compound  symmetry  case  method  remark  result
Re2CoAl3  P4/mmm  -  DFT (PBEsol)  -  incompressibility 219 GPa
TiF  R-3m  under biaxial strain of +1% in the (0001) plane  r²SCAN+D3(BJ)  -  total energy per atom referenced to zero strain 2.004 meV atom⁻¹; average in-plane stress (tensile positive) 2.618 GPa
CaMgAg  I4mm  -  DFT (PBEsol)  without LO-TO splitting  highest-frequency Γ mode without LO–TO splitting 230 cm-1
Na4RaP2  R-3m  -  hybrid DFT (HSE06)  -  lowest zone-center optical phonon frequency (negative if imaginary) 57.14 cm-1
Cs3In2I5  C2/m  -  N12  -  V/N 52 A^3/atom
La2TeSeHF  Imm2  -  DSH  -  computed VBM–CBM gap 2.2 eV
Hf2CrIn  P4/mmm  uniaxially strained by +0.8% along [100]  HSE03+SOC  -  computed VBM–CBM gap 0.0 eV
CGe2Pb2Si3  C2  -  DFT (PBEsol)  -  electronic DOS in a window of about ±0.4 eV centered on the Fermi energy 0.129 states/eV per atom; ω_max(Γ) of the simulation cell 777.7 cm-1; energy of mixing ΔE_mix (reference states: CGe2Si5 and CGe2Pb5, both in space group I-42m) 77.46 meV atom⁻¹